Simulation summary

1. rutile GeO2 [P42/mnm], +1.6% uniaxial strain along [100]: SevenNet-l3i5 (machine-learned potential) lowest zone-centre optic mode frequency (negative when imaginary) 160.2 cm⁻¹
2. GeSeSnTe [No. 31]: optB88-vdW hole effective mass (harmonic mean over directions) 0.285 mₑ, G_VRH 11.21 GPa, Hill-averaged Young's modulus 28.94 GPa, polycrystalline Poisson's ratio ν (Hill average) 0.291
3. InN4Sc2Y [No. 139]: DFT-PBEsol stiffness matrix element C33 339.8 GPa, stiffness matrix element C44 126.3 GPa
4. Bi2FeO6Ti [No. 38]: DFT-PBE total magnetic moment per atom 0.40 μB/atom
5. MgO [No. 194]: DFT-PBE calculated VBM–CBM gap 2.53 eV; vs experiment: MgO (cubic, Fm-3m): band gap 7.5 eV
6. Ir3La [No. 166], +2% uniaxial strain parallel to [1-100]: DFT-PBEsol (remark: doubtful: the cells may differ in a second way, such as a distortion that only some of them made, so their differences needn't come from the stated change) D(E) averaged from about 0.4 eV below to about 0.4 eV above E_F 0.893 states/eV per atom, E(ε) − E(0) 1.738 meV/atom, stress along the uniaxial loading direction (positive for tension) 3.169 GPa
7. SrZrGaSb [Amm2], -1% uniaxial strain along [100]: SevenNet-0 (machine-learned potential) (remark: doubtful: it relaxed to a cell whose proportions differ from the given one's by over 8%) E(ε) − E(0) 0.366 meV/atom, stress along the uniaxial loading direction (positive for tension) -0.423 GPa
8. TaW2N3 [Amm2], -1.5% biaxial strain in the (100) plane: DFT-PBEsol calculated VBM–CBM gap 0.00 eV
9. AlGa3O6 [No. 8]: SCAN hole effective mass (harmonic mean over directions) 3.382 mₑ
10. Hf3P2S3 [P-62m]: DFT-PBEsol D(E) averaged from about 0.2 eV below to about 0.2 eV above E_F 0.154 states/eV per atom
11. Dy2Fe2Sc [No. 127]: DFT-PBE unit-cell edge length a 7.066 Å, lattice constant c 4.218 Å
12. C2CaK2O6 [No. 166], +1.5% uniaxial strain parallel to [1-100]: GLLB-SC (remark: doubtful) hole effective mass (harmonic mean over directions) 3.130 mₑ
13. GaNi2Ru [No. 225], under an applied pressure of 4 GPa: DFT-PBEsol D(E) averaged from about 0.2 eV below to about 0.2 eV above E_F 1.446 states/eV per atom, ⟨v_F⟩ 1.524 10⁵ m/s, degree of spin polarisation around E_F -43.50 %, largest atomic spin magnetic moment 0.637 μ_B
14. alpha-N4Si3, +1% biaxial strain in (11-20), no Poisson relaxation: DFT-r2SCAN hole effective mass (harmonic mean over directions) 1.428 mₑ
15. CdMgO3Zn [No. 156], +1% biaxial strain parallel to (0001): DFT-PBEsol cell volume per atom 13.3 Å³/atom
16. Sn3SiO8 [Cmmm]: rigid-ion Morse (force field) total-energy difference E − E(ordered Immm) -15.40 meV/atom
17. BN [No. 225]: MACE-MPA-0 (machine-learned potential) G_VRH 210.9 GPa, Hill-averaged Young's modulus 519.8 GPa, stiffness matrix element C11 346.5 GPa, stiffness matrix element C12 312.0 GPa, stiffness matrix element C44 622.6 GPa, polycrystalline Poisson's ratio ν (Hill average) 0.232; vs experiment: BN (cubic (c-BN), F-43m): shear modulus 405 GPa; BN (cubic, F-43m): Poisson's ratio 0.15; BN (phase not stated): Young's modulus 83 GPa (ceramic, hot-pressed, 5% porosity)
18. AlGaNP [No. 156], +1% biaxial strain parallel to (0001): DFT-r2SCAN E(ε) − E(0) 2.497 meV/atom, average of the two in-plane principal stresses (tension taken as positive) 2.687 GPa
19. SSn, 2D slab: optB86b-vdW ionization potential (IP) 4.67 eV
20. Sn3ZnO4 [C2/m]: DFT (LDA) electron band mass 0.31 mₑ
21. FePbRu2 [No. 225]: DFT-PBEsol heat of formation 0.41 eV per atom
22. rock-salt ScBi [Fm-3m]: PW91 cell volume per atom 27.3 Å³/atom
23. CuS [No. 131], +3% biaxial strain parallel to (001): DFT-PBEsol (remark: doubtful) (001) out-of-plane strain -2.279 %
24. Br5Cs2IPb2 [No. 65], -0.8% biaxial strain parallel to (010): HSE06@PBE calculated direct band gap 1.962 eV